crystal & case & functional & remark & result \\
\hline
CH3OH* → CH2OH* + H* on ethylbenzene-precovered Ru(10-15) (1.8 molecules/nm²) & 1.69 nm² cell, PhEt: ethylbenzene & optB88-vdW//rev-vdW-DF2 & the same calculation in rev-vdW-DF2 missed its lab check on clean surfaces' barriers & activation energy from the adsorbed reactant 0.60 eV; E_TS − E(separately adsorbed products) 0.85 eV \\
the reaction Cu(CF3C(O)CC(CF3)O)(cod)* → Cu(cod)* + CF3C(O)CC(CF3)O* on Al-terminated θ-CuAl2(001) & cod: 1,5-cyclooctadiene & optB88-vdW//rev-vdW-DF2 & the same calculation in rev-vdW-DF2 missed its lab check; the barrier may be far too high, as the path may not begin at the reactant's lowest pose & activation energy from the adsorbed reactant 0.45 eV \\
reaction Mo(CH2CHCH2)Cp(CO)2* → Mo(cyclo[CCHCHCHCH])(CH2CHCH2)(CO)2* + H* on Mo(110) precovered with 1.7 CH2CHCH2 per nm² & 1.75 nm² cell & optB88-vdW//rev-vdW-DF2 & the same calculation in rev-vdW-DF2 missed its lab check on clean surfaces' barriers; an adsorbed state may be short-lived & activation energy from the adsorbed reactant 1.20 eV \\
the reaction CH3CHCH2* → CH2CHCH2* + H* on Ir(211) & - & r2SCAN+rVV10//rev-vdW-DF2 & the same calculation in rev-vdW-DF2 missed its lab check & activation energy from the adsorbed reactant 0.08 eV; transition-state energy referenced to the vapour-phase reactant -2.20 eV \\